{"compound": "cubic Fe", "space_group": "Im-3m", "system": "under biaxial strain of +1.6% in the (001) plane", "method": "LDA", "magnetic moment per atom [μB/atom]": 2.00, "expt.": "unstrained Fe (bcc, Im-3m): saturation moment per atom 2.2 μB"}
{"compound": "MnSe", "space_group": "P63/mmc", "method": "PW91", "remark": "not the ground state", "magnetic moment per atom [μB/atom]": 2.05}
{"compound": "monoclinic MnGe3SSe3", "space_group": "Pm", "method": "PBEsol", "magnetic moment per atom [μB/atom]": 0.62}
{"compound": "cubic AlCoNi", "space_group": "F-43m", "method": "PBE", "remark": "doubtful", "magnetic moment per atom [μB/atom]": 0.37}
{"compound": "monoclinic MnInSr3O6", "space_group": "C2/c", "method": "r2SCAN", "magnetic moment per atom [μB/atom]": 0.36}
{"compound": "monoclinic Mn6Sr2O13", "space_group": "C2/m", "method": "PBE+U", "magnetic moment per atom [μB/atom]": 0.95}
{"compound": "ThNi2", "space_group": "Fd-3m", "system": "on the lattice of ThIr2", "method": "LDA", "magnetic moment per atom [μB/atom]": 0.00}
{"compound": "hexagonal ordered MnSe0.5Te0.5", "space_group": "P-6m2", "method": "SCAN", "magnetic moment per atom [μB/atom]": 0.00}
{"compound": "trigonal Gd2O2Se", "space_group": "P-3m1", "method": "WC", "magnetic moment per atom [μB/atom]": 2.80}
{"compound": "orthorhombic Ni4CaO6", "space_group": "Cmcm", "method": "r2SCAN", "magnetic moment per atom [μB/atom]": 0.55}
{"compound": "tetragonal Pd2PrSb2", "space_group": "I4/mmm", "method": "r2SCAN", "magnetic moment per atom [μB/atom]": 0.47}
{"compound": "monoclinic ordered Cd0.5Zn0.5MnS2", "space_group": "Pm", "method": "PBEsol", "remark": "not the ground state", "magnetic moment per atom [μB/atom]": 1.25}